First-principles data

With PBEsol, we obtain for zirconia(100) surface (P42/nmc, #137) (5.4 Å slab) an electron affinity of 2.18 eV. In the lab, ZrO2 (phase not stated) shows an electron affinity of 2.07 eV.

With PBE, we obtain for Ga2 In1 Sb3(010) surface (Cm, #8) (13.5 Å slab) an electron affinity of 4.01 eV.

Calculations on a sheet of 3R-MoSSe (R3m) (1 layer) with r²SCAN (remark: doubtful) yield an electron affinity of 4.46 eV.

With LDA, we obtain for a 2D form of 3R-tungsten disulfide (1-layer) an electron affinity of 4.04 eV.

With WC, we obtain for the (101) surface of HfO2 (P42/nmc) (11.7 Å film) an electron affinity of 2.65 eV. Measurements on HfO2 (phase not stated) find an electron affinity of 2.5 eV.

With PW91, we obtain for yttrium orthoaluminate(100) surface (Pnma, #62) (8.0 Å slab) an electron affinity of 2.71 eV.

Calculations on the (11-20) surface of MgCdSe2 (P3m1) (4.3 Å film) with PBE+D3 yield an electron affinity of 3.59 eV.

Calculations on Br replacing S in a sheet of gallium(II) sulfide (1 out of 18) with HSE06 (remark: doubtful) yield an electron affinity of 3.77 eV.

With BLYP, we obtain for Ge1 Sc2 Se1 Te3(100) surface (Imm2, #44) (8.7 Å slab) an electron affinity of 3.81 eV.

With PBE, we obtain for ordered In0.8Al0.2P0.2As0.8(11-20) surface (R3m, #160) (8.6 Å slab) an electron affinity of 4.03 eV.

Calculations on a 2D form of ordered ZrNCl0.75I0.125Br0.125 with r2SCAN+D3(BJ)-ATM (remark: doubtful) yield an electron affinity of 4.56 eV.

Calculations on a (001)-oriented surface of rutile (titanium dioxide) (5.9 Å slab) with PBEsol yield an electron affinity of 4.13 eV. Experiment gives TiO2 (rutile, P42/mnm) an electron affinity of 3.9 eV (approximate).